With r²SCAN, we obtain for a Ga atom (bonded to 4 O; 2.50 Å from the defect) at interstitial H (charge -1; as a hydroxyl; nearest metals Ga at 2.4 Å, Ga at 2.5 Å, Ga at 2.7 Å, Ga at 2.8 Å and In at 3.2 Å) in amorphous In-Ga mixed oxide with a molar In-to-Ga ratio of 1:2 (remark: such values missed their lab check; a learned potential made the glass; it may ionize in a larger cell; metals trap two of the electrons, and in HSE06 such forms are almost never as stable as charge +1) a C_Q(⁷¹Ga) of -14.8 MHz and an asymmetry ηQ of the quadrupole coupling tensor of 0.52.
With LAK on r²SCAN geometries, we obtain for a Ga atom (bonded to 5 O; 2.59 Å from the defect) at interstitial H (charge -1; as a hydroxyl; nearest metals Ga at 2.5 Å, Ga at 2.6 Å, Zn at 2.6 Å, Zn at 2.9 Å and Zn at 3.4 Å) in amorphous Ga-Zn mixed oxide with a molar Ga-to-Zn ratio of 1:1 (remark: such values missed their lab check; a learned potential made the glass; metals trap two of the electrons; includes a lasting rearrangement of the glass) a C_Q(⁷¹Ga) of -5.2 MHz.
Calculations on a Ga atom (bonded to 4 O; 2.41 Å from the defect) at interstitial H (charge -1; as a hydroxyl; nearest metals Ga at 2.4 Å, In at 2.4 Å, Ga at 2.5 Å, Zn at 2.6 Å and Ga at 2.7 Å) in amorphous In-Ga-Zn-O (In:Ga:Zn = 1:4:1) with HSE06 on r²SCAN geometries (remark: such values missed their lab check; a learned potential made the glass; metals trap two of the electrons, and in HSE06 such forms are almost never as stable as charge +1) yield a C_Q(⁷¹Ga) of -17.1 MHz.
Calculations on a Ga atom (bonded to 4 O; 3.62 Å from the defect) at an O vacancy holding one H (charge +1; as H on metal; the missing O was bonded to 4 Ga; nearest metals Ga at 1.9 Å, Ga at 2.2 Å, Ga at 2.3 Å, Ga at 2.5 Å and Ga at 3.3 Å) in amorphous In-Ga mixed oxide with a molar In-to-Ga ratio of 1:5 with r²SCAN (remark: such values missed their lab check; a learned potential made the glass) yield a C_Q(⁷¹Ga) of 18.3 MHz and an asymmetry ηQ of the quadrupole coupling tensor of 0.39.
With r²SCAN, we obtain for a Ga atom (bonded to 4 O; 3.69 Å from the defect) at interstitial H (charge +1; as a hydroxyl; nearest metals Ga at 2.4 Å, Ga at 2.5 Å, Ga at 2.9 Å, Ga at 3.1 Å and Zn at 3.3 Å) in amorphous Ga-Zn mixed oxide with a molar Ga-to-Zn ratio of 5:1 (remark: such values missed their lab check; a learned potential made the glass) a C_Q(⁷¹Ga) of -19.0 MHz and an asymmetry ηQ of the quadrupole coupling tensor of 0.65.
With LAK on r²SCAN geometries, we obtain for a Ga atom (bonded to 4 O at 1.81 to 1.89 Å) in am-Ga2O3 (pristine, quenched model 6) (remark: such values missed their lab check; a learned potential made the glass) a C_Q(⁷¹Ga) of -19.0 MHz.
Calculations on a Ga atom (neighbours O at 1.86, 1.87 and 1.90 Å; H at 1.61 Å; nearest metal Ga at 3.18 Å; 1.61 Å from the defect) at an O vacancy holding one H (charge +1; as H on metal; the missing O was bonded to 3 In and 1 Ga; nearest metals Ga at 1.9 Å, In at 2.3 Å, In at 2.6 Å, In at 2.7 Å and Ga at 3.6 Å) in amorphous In-Ga oxide (In:Ga = 1:1) with LAK on r²SCAN geometries (remark: such values missed their lab check; a learned potential made the glass) yield a C_Q(⁷¹Ga) of 13.5 MHz and an asymmetry ηQ of the quadrupole coupling tensor of 0.47.
Calculations on a Ga atom (bonded to 4 O at 1.85 to 1.89 Å) in amorphous Ga-Zn mixed oxide with a molar Ga-to-Zn ratio of 2:1 (pristine, quenched model 8) with r²SCAN with semicore states (remark: such values missed their lab check; a learned potential made the glass) yield a C_Q(⁷¹Ga) of 14.3 MHz.
With HSE06 on r²SCAN geometries, we obtain for a Ga atom (bonded to 4 O; 3.08 Å from the defect) at interstitial H (charge +1; as a hydroxyl; nearest metals Zn at 2.3 Å, Ga at 2.6 Å, In at 2.6 Å, In at 2.7 Å and Ga at 2.9 Å) in amorphous In-Ga-Zn-O (In:Ga:Zn = 2:3:1) (remark: such values missed their lab check; a learned potential made the glass) a C_Q(⁷¹Ga) of 17.6 MHz.
With r²SCAN, we obtain for a Ga atom (bonded to 4 O; 3.66 Å from the defect) (the lower in coupling of 2 such) at interstitial H (charge -1; as H on metal; nearest metals Ga at 1.6 Å, Ga at 2.4 Å, Zn at 3.0 Å, Zn at 3.2 Å and Zn at 3.3 Å) in amorphous Ga-Zn oxide (Ga:Zn = 1:2) (remark: such values missed their lab check; a learned potential made the glass; usually not the lowest form at this charge; includes a lasting rearrangement of the glass) a C_Q(⁷¹Ga) of -7.1 MHz and an asymmetry ηQ of the quadrupole coupling tensor of 0.80.